Computed values

RPBE gives a 4-atom Mg cluster on Mo(110) (lowest form found, unreacted with the surface) (remark: the same calculation in r2SCAN+rVV10 missed its lab check; a larger cell may hold a lower, longer shape) a binding energy per atom against isolated adatoms (positive if bound) of 0.09 eV, an energy to detach one atom as an isolated adatom of 0.14 eV, an energy per atom relative to the bulk metal of -0.45 eV, a binding energy per atom against free atoms (positive if bound) of 1.79 eV and an energy to split into adsorbed clusters of 2 and 2 atoms of 0.19 eV. r²SCAN gives Ti on Al's site in wurtzite AlN (P63mc) (net spin 0 μB at charge +1 and 1 μB at charge 0) (remark: this method missed its lab check) a transition level above valence band (+1/0) of 3.24 eV and a transition level below conduction band (+1/0) of 1.67 eV. r²SCAN predicts that Se on C's site in B4C (Cm) (on the 2a site with 6 B neighbours at a mean 1.74 Å) has a distance from the Se atom to its nearest neighbour, B (charge +2) of 1.89 Å, a displacement of the Se atom from the lattice site (charge +2) of 0.15 Å, a distance from the Se atom to its nearest neighbour, B (charge 0) of 1.86 Å, a displacement of the Se atom from the lattice site (charge 0) of 0.56 Å, a distance from the Se atom to its nearest neighbour, B (charge -2) of 1.91 Å and a displacement of the Se atom from the lattice site (charge -2) of 0.76 Å. HSE gives S_Si with additional H near the interface of HfO2/SiO2 on strained Si0.75Ge0.25(001) (strained to Si) (depth 2.5 Å in Si0.75Ge0.25 from interface 1, upper Si0.75Ge0.25(001)/SiO2 interface) (remark: one site in one model; this method missed its lab check) an isotropic Si-29 hyperfine coupling of the atom with the most spin (charge state 0) of -367.4 MHz. r²SCAN gives an In atom (neighbours O at 2.10, 2.12, 2.16, 2.16, 2.18 and 2.59 Å; nearest metal Zn at 2.90 Å; 2.96 Å from the defect) at interstitial H (charge +1; as a hydroxyl; nearest metals Ga at 2.4 Å, Zn at 2.4 Å, Zn at 2.7 Å, In at 3.0 Å and In at 3.2 Å) in amorphous In-Ga-Zn oxide (In:Ga:Zn = 3:1:1) (remark: such values missed their lab check, which had only other elements; a learned potential made the glass) a quadrupole coupling C_Q of ¹¹⁵In of 147 MHz and a field-gradient asymmetry η of 0.43. TASK predicts that an O vacancy with added F near the interface of nitrided SiO2 on the polar faces of 4H-SiC (nitrided a-SiO2 on 4H-SiC(0001), Si face, interface 1, 0.9 Å into the SiO2) (remark: one site in one model; shallow levels aren't counted) has a stable charge with the Fermi level at the VBM of 4H-SiC of 1 e and a stable charge with the Fermi level at the CBM of 4H-SiC of -1 e. rev-vdW-DF2 gives the band of the bend of OH bonded to Hf and Si (the higher in wavenumber of 2 such; one mode per cell) at the reacting site after the step B-O-H* + Hf(NMe2)4 → B-O-Hf(NMe2)3* + HNMe2 (earlier: BCl3 binds at O-H and loses Cl as HCl, then H2O replaces the grafted group's Cl with OH, releasing HCl (twice)) on α-cristobalite SiO2(101) slab bearing 4.9 single silanols (≡Si-OH) per square nanometer of surface (simulation cell of 1.6 nm²) (remark: not checked against measurements; the product may have lower forms) an infrared intensity (per cell, field normal to the surface) of 27 km/mol. harmonic transition-state theory on optB88-vdW//rev-vdW-DF2 gives NH3* → NH2* + H* on Ru(0001) precovered with 1.3 cod nm⁻² (1.59 nm² cell, cod: 1,5-cyclooctadiene) (remark: the same calculation in rev-vdW-DF2 missed its lab check on clean surfaces' barriers; any barrier to entering the layer is left out) a log10 of the reaction probability per collision from the gas (300 °C, if the layer doesn't block it) of -4.6. ωB97M-V//ωB97X-D3(BJ) predicts that gaseous NbCl5(py) (name: pentachloro(pyridine)niobium) (remark: not checked against measurements) has a vertical ionization energy of 10.29 eV, an adiabatic ionization energy of 9.40 eV, a vertical electron affinity of 2.63 eV, an adiabatic electron affinity of 3.07 eV and an anion vertical detachment energy of 3.30 eV. RPBE on rescaled PBEsol geometries predicts that a free-standing 1.1 nm thick (11-20) film of Co (P63/mmc) (9 atomic layers) (remark: a lower magnetic state may have been missed) has a density of states at the Fermi level of 0.932 states/(eV atom). r2SCAN on r2SCAN+rVV10 geometries gives a Si atom (bonded to 3 C and Cl) of intact adsorbed SiMe3Cl on amorphous HfO2 with 6.7 F per nm² (coverage 0.84 per nm²) (remark: one small patch, and a learned potential made the glass; the surface is metastable, as it has a lower form) a Bader charge of Si (ground state) of 2.79 e, a Bader charge of Si (with the core hole, counting its charge) of 1.86 e and an adsorbate's gain of Bader electrons with the core hole (which overstates the charge transfer) of 0.08. r2SCAN+rVV10 predicts that the etch step (*Ge)(*GeH)(*Si)SiH + H2O2(g) → (*GeH)(*Si)SiH(OH) + *Ge(OH) (H2O2 breaking the Si-Ge back bond) on (2×1)-reconstructed Si0.5Ge0.5(100) surface with each dimer atom terminated by one hydrogen atom (initial d(Si–H) = 1.49 Å, d(Si–Si) = 2.36 Å, d(Si–Ge) = 2.40 and 2.45 Å at the reacting Si, 2.40 Å bond cleaved, 1.22 nm² supercell) (remark: one random arrangement of the alloy) has a length of the new Si-O bond in the product of 1.68 Å and a length of the new Ge-O bond in the product of 1.90 Å. r2SCAN ΔSCF on HSE06 geometries gives a Si atom (bonded to 3 N at 1.75 to 1.83 Å and 1 Si at 2.57 Å; 1.3 Å from the defect's centre; 3.3 Å into the amorphous Si3N4 from the interface at the N face (000-1) of GaN) at an N vacancy (charge +1; 4.0 Å into the amorphous Si3N4 from the interface at the N face (000-1) of GaN) in a stack of Si3N4 on the polar faces of GaN (remark: atoms' shifts narrowly missed their lab check; one small model of the interface; the frozen core made Si's shifts 12% too large in test molecules) a core-level Si 2p binding-energy shift (relative to the same atom without the defect) of 0.50 eV. r²SCAN predicts that an In atom (bonded to 5 O; to 6 O without the defect; 2.78 Å from the defect) at an O vacancy with one H 6.8 Å away (charge +1; as H on metal; the missing O was bonded to 2 In, 1 Ga and 1 Zn; the metals nearest to the vacant site are Zn at 1.9 Å, In at 1.9 Å, Ga at 2.3 Å, In at 2.5 Å and In at 3.4 Å) in amorphous In-Ga-Zn oxide (In:Ga:Zn = 3:2:1) (remark: not checked against measurements; a learned potential made the glass; includes a lasting rearrangement of the glass; without the cell's charged background, about 0.2 eV higher per unit of positive charge; with the core hole its sign may differ) has an initial-state In 1s binding-energy shift (relative to its element's mean in the defect-free film) of 0.26 eV and an initial-state In 1s binding-energy shift (relative to the same atom without the defect) of -0.14 eV. ωB97M-V/SMD//B3LYP-D4 gives the aqueous cleavage of the Si-O bond of Si-OH at a corner of the cage Si4O6, whose other corners bear H (a cluster model of SiO2) by water (associative route in pure H₂O, 3 explicit waters in addition to the reactants) (remark: this method missed its lab check) a Gibbs energy barrier at 25 °C (largest rise from the reactants or any minimum reached first) of 49.2 kJ/mol and a log10 of the Eyring rate per bond in s⁻¹ (25 °C, in pure water) of 4.2. r2SCAN+rVV10 gives the removal of one surface atom as WO2F2(g) on HF/m-WO3(001) at a coverage of 3.7 HF per nm², starting from the clean surface (cell area 1.08 nm²) (remark: not checked against measurements; an upper bound) a removal energy (at the easiest site found, with any ligands taken from the surface) of 4.36 eV. HSE06 on r2SCAN geometries gives an In atom (neighbours O at 2.07, 2.14, 2.15, 2.15 and 2.19 Å; nearest metal Zn at 3.02 Å; 2.54 Å from the defect) at an O vacancy (charge +2; the missing O was bonded to 2 In and 1 Zn; nearest metals Zn at 2.1 Å, In at 2.5 Å, In at 2.5 Å, Zn at 2.6 Å and In at 3.4 Å) in amorphous InZnO_x (In/Zn = 5/1) (remark: such values missed their lab check, which had only other elements; a learned potential made the glass) a quadrupole coupling C_Q of ¹¹⁵In of -261 MHz and a field-gradient asymmetry η of 0.56. rev-vdW-DF2 predicts that CH3C(CH2)CH3 adsorbed on Si-terminated Mo3Si(110) precovered with 14.8 Si per nm² (1.35 nm² cell) (remark: the surface itself rearranges; the layer rearranges into a higher form than its reference, and a lower one may exist; an adsorbed state may be short-lived; the layer has a lower arrangement that the search missed) has a shortest bond from adsorbate C to surface Si of 1.92 Å and a longest C-C bond length within the adsorbate of 1.55 Å. HSE gives H adatom on free-standing monolayer TiS3 (remark: the same atoms are lower as another defect; such sites, shapes and spins missed their lab check) a height of the H atom above the sheet's outer atomic plane (charge 0) of 1.61 Å, a Bader charge of the H atom (charge 0) of 0.03 e, a net spin moment (charge -1) of 0.0 μB, a distance from the H atom to its nearest neighbour, S (charge -1) of 1.34 Å, a height of the H atom above the sheet's outer atomic plane (charge -1) of 1.08 Å and a Bader charge of the H atom (charge -1) of 0.01 e. HISS predicts that a Ge vacancy near the interface of SiO2 on Si0.5Ge0.5(001) strained to Si (2.0 Å into the Si0.5Ge0.5 from interface 2, at a site bonded to 1 Ge + 3 Si) (remark: one site in one model; one charge is only metastable; the defect moves or rebonds away from this site; includes a wider rearrangement of the stack; its rebonding leaves an atom further out short of a bond; not converged with the cell's size; the same calculation in HSE06 missed its lab check) has a transition level above valence band of Si0.5Ge0.5 (0/-3) of 1.20 eV. HSE gives interstitial O in amorphous In-Ga-Zn-O with an In:Ga:Zn atomic ratio of 1:4:1 (site hosting a peroxo group at defect charge 0, one O having Ga and In neighbors at 1.94 and 2.22 Å respectively, its partner two Ga at 1.93 and 2.27 Å) (remark: a learned potential made the glass; not checked against measurements, and a related check on crystals missed; a single hole may be bound too weakly; one site in one model; a lower form of another sort isn't counted) a transition level below conduction band (0/-1) of 1.38 eV, a transition level below conduction band (-1/-2) of 1.98 eV, a transition level above valence band (0/-1) of 1.71 eV and a transition level above valence band (-1/-2) of 1.11 eV. r²SCAN gives a C atom occupying an O lattice site (CO) in α-aluminum(III) oxide (R-3c) (spin magnetic moments of 1 and 0 μB in charge states -1 and -2, respectively, metastable in charge state -1) (remark: from an extrapolated curve; such barriers missed their lab check, and real ones can be far lower) a classical capture barrier from the configuration-coordinate curves (hole capture at charge -2) of 1.02 eV. transition-state theory on PBEsol with r2SCAN+rVV10's prefactor gives a single nickel adatom at a close-packed step of W(110) (remark: the same calculation in r2SCAN+rVV10 missed its lab check on barriers) a rate per path of hopping on the terrace (25 °C) of 1800 s⁻¹, a rate per path of hopping on the terrace (100 °C) of 110000 s⁻¹, a rate per path of hopping on the terrace (250 °C) of 1.2e+07 s⁻¹ and a rate per path of hopping on the terrace (400 °C) of 1.7e+08 s⁻¹. HSE06 ΔSCF on r2SCAN+rVV10 geometries gives an N atom (in C10H30N5Ta; bonded to 2 C and Ta, and to Ga of the surface; one of 2 alike) of reacted Ta(NMe2)5 (split into C8H24N4Ta (on Ga and O) and C2H6N (on Ga)) on bare a-InGaZnO4 (coverage 0.86 × 10¹⁴ cm⁻²) (remark: not checked against measurements; one small patch, and a learned potential made the glass; other products may be lower) a core-level N 1s binding-energy shift (relative to N bonded to 2 C and Ta in gaseous Ta(NMe2)5, a mean over 5 such atoms) of 1.41 eV.